{"compound": "La2PtPd2", "space_group": "Immm", "system": "(100) surface, 12.4 Å film", "method": "r²SCAN+SOC", "E_vac − EF [eV]": 3.2}
{"compound": "Br3Rb2Tl", "space_group": "Immm", "system": "(001) slab, 7.2 Å film", "method": "DFT-HSE06", "computed VBM–CBM gap [eV]": 4.2}
{"compound": "WMoS3Se", "space_group": "Pmn21", "system": "sheet, 3 layers", "method": "vdW-DF3-opt1", "remark": "doubtful", "ionization energy [eV]": 5.9}
{"compound": "Al2PAs", "space_group": "Pca21", "system": "Si substituting for As, 1 in 8", "method": "DFT-PBEsol", "computed largest energy gap near the Fermi level [eV]": 0.507, "computed E_gap (HOMO-LUMO) [eV]": 0.000}
{"compound": "B6Co21Ga2", "space_group": "Fm-3m", "system": "P_{B}, 1 in 6", "method": "optPBE-vdW", "near-Fermi-level density of states (DOS, window half-width ≈ 0.4 eV) [states/eV per atom]": 1.173, "degree of spin polarisation around EF [%]": -38.88, "net spin magnetic moment per cell [μB]": 18.92, "max. atomic spin moment ms [μB]": 1.608}
{"compound": "Al3In4Sb7", "space_group": "Cm", "system": "neutral O_{i}, 42-atom cell", "method": "PBE0", "computed largest energy gap near the Fermi level [eV]": 1.137, "computed E_gap (HOMO-LUMO) [eV]": 1.137}
{"compound": "CeNi2Si2", "space_group": "I4/mmm", "system": "(100) slab, 4.0 Å film", "method": "HISS", "E_vac − EF [eV]": 3.9}
{"compound": "Ta2W3MoN6", "space_group": "P3m1", "system": "neutral N vacancy (next to 3 Mo and 1 W), 48-atom cell", "method": "DFT-r2SCAN", "mean outward relaxation of the nearest neighbours around the defect [angstrom]": -0.163, "largest displacement of a host atom [angstrom]": 0.194}
{"compound": "AlScZr", "space_group": "I4mm", "system": "(100) slab, 11.0 Å film", "method": "DFT-HSE06", "remark": "doubtful: it includes the strain energy of another functional's geometry", "surface energy σ [J/m²]": 1.8}
{"compound": "Y2Al", "space_group": "Pnma", "system": "(001) surface, 9.4 Å film", "method": "DFT-r2SCAN", "remark": "doubtful: it includes the strain energy of another functional's geometry", "surface energy σ [J/m²]": 1.3}
{"compound": "FePt2", "space_group": "I4/mmm", "system": "(101) slab, 13.2 Å film", "method": "DFT-PBEsol", "mean NN distance [angstrom]": 2.581, "slab thickness d between the centres of the outermost atoms [angstrom]": 12.15, "shortest interatomic contact [angstrom]": 2.542}
{"compound": "PdRh2Ru", "space_group": "R-3m", "system": "(10-10) slab, 7.7 Å film", "method": "DFT-r2SCAN", "E_vac − EF [eV]": 4.8}